DFT results

When YbZrAs2 in R-3m is calculated with r²SCAN, the optical reflectivity R at 450 nm is 36 %, the optical reflectivity R at 550 nm is 41 %, the optical reflectivity R at 633 nm is 40 % and the optical reflectivity R at 650 nm is 40 %.